Task: estimate the HSE06 at r2SCAN's lattice result for the boron–platinum complex (B_{Si}–Pt_{Si}) in elemental silicon (Si) (charge -1, Cs symmetry, local vibrational mode: the highest of 3, mainly a stretch of Si-B).
Answer: harmonic vibrational frequency (64-site supercell, single k-point) 730 cm⁻¹

Q: What does PBEsol give for the band of the bend of CH bonded to two C and Hf (mixed with the C-C stretch of CH bonded to two C and Hf; O-C stretch of CH3 bonded to O; the 2nd highest in wavenumber of 5 such; 6 modes per cell) at the reacting site after the step O-H* + Hf(MeCp)2Me(OMe) → O-Hf(MeCp)2(OMe)* + CH4 on (101) surface of α-cristobalite SiO2 with 4.9 Q³ silanols/nm² (cell area 1.6 nm²) (remark: such values missed their lab check in r2SCAN+rVV10; the product may have lower forms)?
A: The intensity-weighted ⟨ν̃_harm⟩ is 1047 cm⁻¹.